Calculated properties

SCAN gives SrAu$_2$Sn$_2$ (space group P4/nmm) a density of states within about 0.4 eV of the Fermi level of 0.395 states/eV per atom.
HSE06 predicts that ordered PdAl$_{0.5}$Ga$_{0.5}$ (space group P4/mmm) (2/2 SL) has a density of states within about 0.4 eV of the Fermi level of 0.263 states/eV per atom, a Poisson's ratio (Hill average) of 0.382, a longitudinal speed of sound in a polycrystal of 4.850 km/s, a transverse speed of sound in a polycrystal of 2.120 km/s and an elastic Debye temperature of 292.8 K.
MS2 predicts that Zr$_4$FeCo (space group I422) has a density of states within about 0.4 eV of the Fermi level of 0.969 states/eV per atom.
rev-vdW-DF2 predicts that MoS2 (space group R-3m) has a density of states within about 0.4 eV of the Fermi level of 0.445 states/eV per atom.
AM05 predicts that CrW$_3$ (space group Immm) has a density of states within about 0.4 eV of the Fermi level of 0.607 states/eV per atom.
r2SCAN predicts that LaAuIn$_3$ (space group I4mm) has a density of states within about 0.4 eV of the Fermi level of 0.304 states/eV per atom.
r2SCAN gives ordered Ba$_{0.5}$Sr$_{0.5}$NiZnGe$_2$ (space group C222) a density of states within about 0.4 eV of the Fermi level of 0.476 states/eV per atom.
AM05 predicts that hexagonal VB$_2$ has a density of states within about 0.4 eV of the Fermi level of 0.399 states/eV per atom.